With PBEsol+U, we obtain for Cu2InAlO4 (P2/m) (-0.8% biaxial strain in the (001) plane) (remark: doubtful) a harmonic average of the effective mass of holes over crystal directions of 1.293 m_0.
Calculations on ordered Ga0.5Al0.5Sb (Cm) (+2% biaxial strain in the (001) plane, other dimensions held) with r2SCAN+rVV10 yield a calculated energy gap of 0.0 eV.
With r2SCAN, we obtain for Ta2NbWC4 (P-6m2) (-1% biaxial strain in the (0001) plane) a density of electronic states g(E) within roughly 0.2 eV on either side of the Fermi level of 0.616 states/eV per atom, a total energy per atom referenced to zero strain of 5.171 meV per atom and an average in-plane normal stress (+ tensile, − compressive) of -7.305 GPa.
Calculations on Pb3Ge2S5 (R-3m) with PBEsol yield an atomic volume of 23 Å3/atom.
Calculations on a two-dimensional structure of ZrVS4 with PBEsol yield an average nearest-neighbor distance ⟨d_NN⟩ of 2.408 Å, a thickness between the outermost atoms of 2.983 Å, a cell length a of 3.408 Å, a lattice parameter b of 5.915 Å and an average Zr-site bond length (6 nearest neighbors) of 2.518 Å.
With HSE06@PBE, we obtain for Ga2BP3 (Cc) a calculated direct band gap of 2.204 eV.
With WC, we obtain for a two-dimensional structure of GaTe (+6% biaxial strain in its plane) an EA of 4.5 eV.
Calculations on InScN2 (R3m) with PBEsol (remark: doubtful) yield a harmonic average of the effective mass of holes over crystal directions of 0.931 m_0.
Calculations on gamma-Si3N4 (Fd-3m) with r2SCAN yield a cell length a of 7.730 Å, a crystallographic density D_x of 4.034 g/cm³, an average nearest-neighbor distance ⟨d_NN⟩ of 1.803 Å, a minimum first-shell distance around Si of 1.773 Å and a longest center-to-vertex distance in the Si coordination polyhedron of 1.877 Å. Experiment gives it a = 7.734 Å (γ (cubic spinel), synchrotron radiation) and a density of 4 g/cm³ (γ).
Calculations on a two-dimensional structure of In3Se2S (+1.5% biaxial strain in its plane) with r2SCAN yield an average nearest-neighbor distance ⟨d_NN⟩ of 2.615 Å, a thickness between the outermost atoms of 5.334 Å, a minimum first-shell distance around In of 2.553 Å and a longest center-to-vertex distance in the In coordination polyhedron of 2.803 Å.
With PBE, we obtain for AgSbS2 (R3m) a θ_D from the mean sound velocity of 202.8 K.
With PBE, we obtain for Sc3InO6 (R3) (-3.6% uniaxial strain along [0001], other dimensions held) (remark: doubtful) a total energy per atom referenced to zero strain of 12.52 meV per atom.